Simulation summary

compound	space group	theory	density [g/cm³]	energy above competing phases [meV/atom]	cohesive energy [eV/atom]
Na2Sr2Nb6W3Te3O36	P-3m1, No. 164	r²SCAN	5.37	79	5.71